Simulation summary

Task: estimate the DFT (PBEsol) result for polar orthorhombic (Pca21) HfO2 with Sc on 6.25% of the cation sites, compensating vacancies on 1.56% of the O sites and uncompensated vacancies on 1.56% of the O sites (stress-free, one quasi-random Hf30Sc2O62 cell) (remark: not checked against measurements).
Answer: bulk modulus (Voigt–Reuss–Hill average) 213 GPa and Hill shear modulus, GH 104 GPa

Q: What does rev-vdW-DF2//r²SCAN+rVV10 give for the reaction N-H* + WOCl4 → N-WCl4(OH)* on a-Si3N4 surface bearing 4.3 NH2 groups and 4.3 NH groups per nm² (lateral cell area: 1.16 nm²) (remark: not checked against measurements; its edge-sharing tetrahedra may be unusually reactive; one patch of a glass that a learned potential made; other bonds change too; the slab has a lower form)?
A: The reaction energy from the separated reactants to the adsorbed products, with the surface annealed is -1.37 eV.

Task: estimate the optB88-vdW//rev-vdW-DF2 result for H2 adsorbed on Al/Ni-terminated NiAl(110) precovered with 8.5 Cl per nm² (0.94 nm² cell) (remark: the same calculation in rev-vdW-DF2 missed its lab check on clean surfaces).
Answer: binding energy to the surface (negative if bound) -0.06 eV and change in adsorption energy relative to the clean surface (positive = weaker binding) -0.01 eV

Task: estimate the RPBE result for Cl located at the Σ7 (321)[-111] symmetrical tilt grain boundary in body-centred cubic Mo (solute coverage of one atom per 0.93 nm²) (remark: only its sign in r2SCAN was checked against measurements).
Answer: change in ideal work of separation per segregant atom, Rice-Wang thermodynamic model, segregant at its most favourable site on either fracture surface (negative if embrittling) -4.49 eV

Q: What does LAK + Boltzmann transport give for S* on hcp Ru(10-10), one adsorbate per cell (terminated with the top layer 0.78 Å above the second layer, surface cell area 92 Å²) (remark: the same calculation in r2SCAN missed its lab check)?
A: The degree of diffuse electron scattering, 1 - p (0 when purely specular) is 0.651, the Δρ·d per surface, thick-film limit, averaged over current directions is 4.40 μΩ cm nm, the resistivity increase due to surface scattering times film thickness, per surface, for thick films carrying current along [1-210] is 5.45 μΩ cm nm, the resistivity increase due to surface scattering times film thickness, per surface, for thick films carrying current along [0001] is 3.34 μΩ cm nm, the cross section for diffuse scattering per defect is 17.9 Å² and the increase in ρt over the clean surface, normalized to 1 defect per nm² is 1.21 μΩ cm nm.

Task: estimate the DFT (r2SCAN) result for an O atom (bonded to 2 In, 1 Ga and 1 Zn; 3.58 Å from the defect) at an O vacancy holding one H (charge -1; as H on metal; the missing O was bonded to 3 In and 1 Zn; nearest metals Zn at 1.9 Å, In at 2.2 Å, In at 2.2 Å, In at 2.8 Å and Zn at 3.5 Å) in a-InGaZnO (In:Ga:Zn = 2:1:1) (remark: not checked against measurements; a learned potential made the glass; it may ionize in a larger cell; metals trap two of the electrons, and in HSE06 such forms are almost never as stable as charge +1; without the cell's charged background, about 0.2 eV higher per unit of positive charge; with the core hole its sign may differ).
Answer: O 1s binding energy shift without final-state effects, relative to the O average in the defect-free film 0.28 eV and initial-state O 1s core-level binding energy shift relative to the same atom in the defect-free structure 0.05 eV

Task: estimate the ωB97M-V//PBE0-D3(BJ) result for the gas-phase reaction SiH2Br2 → SiH2Br + Br (remark: not checked against measurements).
Answer: ΔHr(T = 298 K) 380.7 kJ/mol

Q: What does r²SCAN+rVV10 give for the etch step (*Si)2SiF2 + HF(g) → (*Si)SiF3 + *SiH (HF breaking the Si-Si back bond; once the site has reacted with 1 F2) on Si(111) with a full layer of F, one on each top Si atom (lateral cell area of 1.15 nm²) (remark: not checked against measurements; an adsorbed atom starts beneath the surface)?
A: The adsorption energy of the reactant in the initial state, negative when bound is -0.23 eV and the lowest reaction energy found among the sites, separated reactants to product is -1.29 eV.

Q: What does LAK on r²SCAN geometries give for an O atom (bonded to 2 In and 1 Ga; to 3 In and 1 Ga without the defect; 3.30 Å from the defect) at interstitial H (charge -1; as a hydroxyl; nearest metals Zn at 2.4 Å, Ga at 2.7 Å, In at 2.8 Å, In at 2.9 Å and Zn at 3.3 Å) in InGaZnO4 (amorphous) (remark: such values missed their lab check; a learned potential made the glass; metals trap two of the electrons, and in HSE06 such forms are almost never as stable as charge +1; includes a lasting rearrangement of the glass)?
A: The NQCC C_Q for ¹⁷O is 3.87 MHz.

Task: estimate the r²SCAN-D4//ωB97X-D3(BJ) result for the gas-phase dissociative electron attachment e⁻ + P(vinyl)3 → P(vinyl)2 + C2H3⁻ (remark: not checked against measurements).
Answer: thermochemical threshold at 0 K 2.31 eV

Q: What does optB86b-vdW give for a parallel bilayer of CdI2-type PbCl2 on InSe in AbbA AbC stacking (atomic planes listed from the bottom, A/B/C for anions, layers strained to share one in-plane unit cell) (remark: not checked against measurements; sensitive to the choice of valence shells)?
A: The total energy with respect to AbbA BcA stacking is 78.09 meV per unit cell and the interlayer gap Δz between the interfacial atomic planes is 3.688 angstrom.

Q: What does HSE06-D3(BJ)//r²SCAN+rVV10 give for a full inhibitor layer of chlorotrimethylsilane (bound by SiMe3Cl + H* → SiC3H9* + HCl) on amorphous SiO2 with 4.1 OH per nm² (1.45 nm² cell, 2.8 molecules per nm²) (remark: r2SCAN+rVV10 missed its lab check on layers' densities and losses; one patch of a glass that a learned potential made; the slab has a lower form; this layer may not form)?
A: The mean reaction energy, ΔE_rxn, per molecule is -0.24 eV and the ΔE_rxn for re-adsorbing the most weakly bound molecule is 0.03 eV.

Task: estimate the DFT (PBEsol) result for complex of one Ni atom on an Si site and one Si vacancy in Ni2Si (#62) (remark: the same calculation in r2SCAN missed its lab check on diffusion in compounds).
Answer: effective energy of formation of the defect at 300 °C, stoichiometric crystal 2.07 eV

Task: estimate the HSE06 on r²SCAN+rVV10 geometries result for an unsupported (010) nanosheet comprising 6 cationic layers of m-ZrO2 (P21/c) (bare slab subjected to a biaxial strain of -3%) (remark: this method missed its lab check; the k-mesh can miss a band edge).
Answer: E_vac − E_VBM(bulk) averaged over both surfaces 9.05 eV

Q: What does rev-vdW-DF2 give for Zr3Si (#86)?
A: The maximum phonon frequency without LO-TO splitting is 336 cm-1, the E_ZPE is 0.034 eV per atom and the molar vibrational entropy at 298 K (per mole of formula units) is 127.8 J/(mol K).

Task: estimate the DFT (r2SCAN) result for strontium- and hafnium-codoped wurtzite AlN, with 4.17% and 4.17% of cation sites occupied, respectively (zero stress, single Al44Sr2Hf2N48 SQS, monodomain state) (remark: not checked against measurements).
Answer: elastic stiffness coefficient c11 (Voigt notation) 356 GPa, elastic stiffness coefficient c12 (Voigt notation) 136 GPa, elastic stiffness coefficient c13 (Voigt notation) 111 GPa, elastic stiffness coefficient c33 (Voigt notation) 328 GPa and elastic stiffness coefficient c44 (Voigt notation) 108 GPa

Q: What does PBE0-D3(BJ)//ωB97X-D3(BJ) give for H atom loss from gaseous HfH3(SH) to form HfH2(SH) (remark: not checked against measurements)?
A: The 0 K bond dissociation energy is 3.21 eV.

Q: What does BEEF-vdW on rev-vdW-DF2 geometries give for an ordered monolayer of the phosphonic acid C12H24F3O3P (R-PO(OH)2 → RPO3H* + H*, R = 12,12,12-trifluorododecyl, H* on a surface anion) on bare α-Al2O3(0001) (remark: not checked against measurements; a small difference, which magnifies errors; at one density or more, includes a rearrangement of the surface; at one density or more, protons moved, so the layer isn't quite the equation's product)?
A: The reaction energy per additional molecule as coverage goes from 3.41 to 3.83 nm⁻² (negative if favourable) is -2.1 eV.

Q: What does ωB97M-V/C-PCM//B3LYP-D4 give for the aqueous cleavage of the Ti-N bond of Ti(OOH)(OH)2-NHTi(OH)3 (a cluster model of titanium nitride in peroxide) by HF2⁻ (3 further explicit waters, etchant at 1 mol/L, a path on which the metal first binds the new group) (remark: this method missed its lab check; the metal has fewer neighbors than in many solids, so may react far more easily than its film; the metal may hold too few waters; ωB97M-V's barriers on metals are below measured ones; forms with a further bridge, which can be much lower, were left out)?
A: The maximum Gibbs energy rise from the reactants or any minimum to a later transition state at 25 °C is 21.5 kJ/mol and the log10 of the pseudo-first-order Eyring rate constant per bond in s⁻¹ at 25 °C and 1 mol/L etchant is 9.0.

Task: estimate the LAK + defect scattering theory result for chlorine displaced off-center from the aluminum lattice site in Pd2Al3 (#164) (Al 2d site) (remark: not checked against measurements).
Answer: isotropic average of the dilute-limit defect resistivity per at.% 28.8 μΩ cm per at.%

Task: estimate the DFT (r2SCAN) result for vacancy-assisted Ru migration in W2C (#162) (W-site substitutional–vacancy pair, vacancy also on the W site) (remark: not checked against measurements).
Answer: binding energy of the solute–vacancy pair (positive values mean binding) 0.42 eV

Task: estimate the ωB97M-V//ωB97X-D3(BJ) result for the gas-phase dissociative ionization e⁻ + GeMe3Br → GeMe3 + Br⁺ + 2 e⁻ (remark: not checked against measurements).
Answer: thermochemical threshold at 0 K 15.53 eV

Task: estimate the PBEsol on r²SCAN geometries result for a single interstitial Ca atom in a-AlN (Fermi level in the centre of the gap) (remark: not checked against measurements; a learned potential made the glass).
Answer: charge state with the lowest formation energy 2 e

Q: What does r²SCAN-D4//ωB97X-D3(BJ) give for the gas-phase EI fragmentation Ir(O)H2 + e⁻ → [IrH2]⁺ + O + 2e⁻ (remark: not checked against measurements)?
A: The thermochemical threshold at 0 K is 13.76 eV.

Q: What does hybrid DFT (HSE06) give for Co_Hf in m-HfO2 (charge 0, spin 5/2, about C1 symmetry, nucleus: O with 2 Hf at 2.01 to 2.02 Å and 1 Co at 2.06 Å, 2.06 Å from the atom with the most spin) (remark: a lower, rearranged state exists)?
A: The net p-electron spin within the atom's projector augmented-wave sphere is 0.111 electrons.

Q: What does DFT (r2SCAN) give for an O vacancy with added S near the interface of amorphous Al2O3 on amorphous In3GaZn2O8 (0.4 Å into the amorphous Al2O3 from interface 1) (remark: one site in one model; not checked against measurements)?
A: The binding energy with respect to atomic S (positive = exothermic binding), q = 0 → 0 is 5.47 eV.

Q: What does hybrid DFT (HSE06) give for a nearest-neighbor Ge_Si–Va_C pair in 4H-SiC (4H polytype, charge -1, spin 1/2, on the hexagonal site of C and the hexagonal site of Si, about C1 symmetry, nucleus: C with 4 Si at 1.88 to 1.91 Å, 1.91 Å from the atom with the most spin)?
A: The ¹³C hyperfine tensor eigenvalue with the smallest absolute value is 42.0 MHz, the A(¹³C) principal value (second largest in magnitude) is 42.6 MHz, the ¹³C hyperfine tensor eigenvalue with the largest absolute value is 56.6 MHz and the core-polarization correction to the ¹³C Fermi-contact hyperfine coupling is -3.88 MHz.

Task: estimate the hybrid DFT (HSE06) result for monoclinic Hf0.5Zr0.5O2 of space group P21/c doped with V at a 6.25% cation-site fraction and N at a 3.12% anion-site fraction (fully relaxed, single Hf15Zr15V2O62N2 SQS) (remark: not checked against measurements).
Answer: shortest edge length of the pseudo-cubic unit cell 5.135 angstrom, second-longest pseudocubic lattice parameter 5.155 angstrom and largest pseudocubic lattice parameter 5.312 angstrom

Q: What does LAK on r²SCAN geometries give for cubic SiC (3C, F-43m) with 6.25% of the silicon atoms replaced by tellurium (3.0×10²¹ cm⁻³) (periodic dopants in charge state q = 0, undoped lattice parameters from r2SCAN, w/o SOC) (remark: the same calculation in HSE06 missed its lab check; the Fermi level is uncertain)?
A: The EF − EV is 3.161 eV.

Q: What does rev-vdW-DF2 give for the surface reaction *HCl → *Cl + *H on the Rh(111) surface already carrying 7.0 chlorine atoms per nm² (simulation cell of 1.01 nm² in the surface plane) (remark: this method missed its lab check on clean surfaces' barriers; any barrier to entering the layer is left out)?
A: The transition-state level on the energy profile, with the gas-phase reactant as zero is 0.17 eV.

Q: What does scalar-relativistic LDA give for an isolated system of one neutral magnesium atom and one neutral iridium atom (lowest-energy state found, with respect to the isolated atoms) (remark: not checked against measurements; lacks spin-orbit coupling, which matters here)?
A: The interaction energy at a separation of 1.5 Å is 9.701 eV, the interaction energy at a separation of 1.6 Å is 5.473 eV, the interaction energy at a separation of 1.8 Å is 0.430 eV, the interaction energy at a separation of 2 Å is -1.638 eV and the interaction energy at a separation of 2.2 Å is -2.276 eV.

Q: What does ωB97X-D3(BJ) give for gaseous SiCl2(NH2)⁺ (singlet, cation of: amidodichlorosilicon)?
A: The zero-point vibrational energy is 0.853 eV, the lowest harmonic vibrational frequency is 195 cm-1 and the highest ν_harm is 3656 cm-1.